Simulation summary

Calculations on the point defect Rh_Al in chalcopyrite AgAlSe2 in I-42d (1 out of 8) with hybrid DFT (HSE06) (remark: doubtful) yield a calculated largest gap near E_F of 0.729 eV. Measurements on undoped AgAlSe2 (chalcopyrite, I-42d) find a band gap of 2.55 eV.

With MS-PBEl, we obtain for Hf4Co2CuRh in P4/mmm a spin polarisation of the electronic states near the Fermi level of 17.02 % and a largest on-site spin moment of 1.496 Bohr magnetons.

Calculations on the (11-20) surface of Hf4C2AsSe in P-6m2 (film 8.5 angstroms in thickness) with DFT (r2SCAN) yield a vacuum work function of 3.8 eV.

Calculations on HgZnS2 in Pna21 with DFT (PBEsol) yield a K_0 of 69 GPa.

With GAM, we obtain for an isolated sheet of In4Te3S a calculated E_gap of 1.4 eV.

With DFT (PBEsol), we obtain for the (100) surface of Ag5Sn in Cmmm (film 8.4 angstroms in thickness) an average DOS within approximately ±0.2 eV of the Fermi level of 0.276 states/eV per atom.

With DFT (PBEsol), we obtain for InGa4NAs4 in R3m a calculated energy gap between occupied and unoccupied states of 0.000 eV.

Calculations on the point defect Va_Zr^× (14-fold site) in Zr6FeBi2 in P31m (27-atom simulation cell) with DFT (r2SCAN) yield an average DOS within approximately ±0.4 eV of the Fermi level of 0.845 states/eV per atom.